FrNa2SbS4 (I-42m); r2SCAN+rVV10 shifted to the HSE06 gap; direct absorption onset at α = 1 μm⁻¹: 3.57 eV; computed absorption edge offset above E_g: 0.11 eV; direct absorption onset at α = 10 μm⁻¹: 3.82 eV; α_dir(589 nm): 0.00 per μm; ideal solar cell efficiency η (thickness L = 0.5 μm, direct absorption): 1.0 %